We ran DFT (LDA) on Al2GaSbAs2 in Imm2 and found that its electron effective mass is 0.34 m_e. We ran MACE-MPA-0 (machine-learned potential) on Co4MnSc in F-43m and found that its volume is 13.1 Å³/atom. When MoRbF6 in R-3 is calculated with HSE03, the theoretical band gap is 1.89 eV. We ran DFT-PBEsol on Al6Zn2Ni in P-62m and found that its bulk modulus is 88 GPa.